Computed values

GGA-PBEsol predicts that Hf2PdCu3 (space group P4mm) has a resistivity times mean free path, ρλ (along c) of 78.25 10⁻¹⁶ Ω m².
WC gives Zn2AgMg3 (space group P4/mmm) a resistivity times mean free path, ρλ (along c) of 11.22 10⁻¹⁶ Ω m².
r²SCAN predicts that AlIr2HfSr (space group I-4m2) has a resistivity times mean free path, ρλ (along c) of 15.69 10⁻¹⁶ Ω m².
r²SCAN predicts that Cu2CaSiAs (space group I4mm) has a resistivity times mean free path, ρλ (along c) of 21.79 10⁻¹⁶ Ω m².
r²SCAN gives Pd2ZrP2 (space group P-3m1) a resistivity times mean free path, ρλ (along c) of 7.990 10⁻¹⁶ Ω m².
r²SCAN predicts that BaCuGaSn2 (space group I4mm) has a resistivity times mean free path, ρλ (along c) of 31.71 10⁻¹⁶ Ω m².
r²SCAN predicts that Cu3Ge (space group I4/mmm) (remark: doubtful: two programs disagree under PBEsol) has a resistivity times mean free path, ρλ (along c) of 11.04 10⁻¹⁶ Ω m².
r²SCAN predicts that AgRuTi4 (space group P4/mmm) has a resistivity times mean free path, ρλ (along c) of 37.33 10⁻¹⁶ Ω m².